## Pd(111) on Li2O(110) (antifluorite structure)
r²SCAN+rVV10 results
remark: this method failed a lab check: a work of adhesion's change between two substrates
work of interfacial separation per unit area: 1.20 J m⁻²
effective work of adhesion min(W$_{sep}$, 2γ_metal): 1.20 J m⁻²
equilibrium wetting angle θ$_{eq}$: 111 °

## Pnma MgB$_{4}$(101) with a F$\bar{4}$3m GaN(110) overlayer
r²SCAN+rVV10 results
interface separation energy: 2.51 J m⁻²
shortest distance across the interface: 1.55 angstrom
interface dipole: 1.40 eV

## P-62m Pt2Ge(11-21) on P63/mmc V2AlC(0001)
r²SCAN+rVV10 results
interface separation energy: 4.96 J m⁻²
shortest distance across the interface: 2.53 angstrom
contact potential difference Φ(Pt$_{2}$Ge) − Φ(V$_{2}$AlC): 0.35 eV

## I4/mmm Sr$_{3}$Ti$_{2}$O$_{7}$(001) with a P4$_{2}$/mnm IrO$_{2}$(110) overlayer
r²SCAN+rVV10 results
remark: this method failed a lab check: work of separation
interface separation energy: 1.48 J m⁻²